{"compound": "gaseous HCOOMe⁻", "system": "doublet, in loosely held pieces, anion of: methyl formate", "method": "ωB97X-D3(BJ)", "remark": "the ion is at best metastable", "minimum Hirshfeld charge on a single O atom [e]": -0.47, "most positive stockholder (Hirshfeld) charge of any O atom [e]": -0.44, "Hirshfeld spin density on each oxygen atom": 0.00}